Simulation summary

Compound & Case & Functional & Remark & Projectile depth after 0.7 fs [Å] & Projectile depth after 4.1 fs [Å] & Projectile depth after 7.5 fs [Å] & Projectile depth after 11 fs [Å] & Projectile depth after 14.7 fs [Å] & Projectile depth after 15.7 fs [Å] \\
\hline
reconstructed bare β-Si$_{3}$N$_{4}$(0001) & one impact of a neutral 75 eV Ar atom, along the surface normal, targeted 0.1 Å off the highest Si atom, path 0.10 Å from Si (0.6 Å below the top) and 1.66 Å from N (at the top), 0 K slab, depth zero at the host's highest atom, positive downward & r²SCAN molecular dynamics & the slab is thin for this impact; one trajectory, not a mean & -3.17 & -2.52 & -1.87 & -1.22 & -0.59 & -0.47 \\